Simulation summary

1. Mg4Mo3WN8 [Imm2], -3% isotropic strain within the (001) plane: PBEsol orientationally averaged effective hole mass (harmonic average) 0.351 mₑ, strain energy 34.77 meV per atom, average in-plane normal stress (+ tensile, − compressive) -20.14 GPa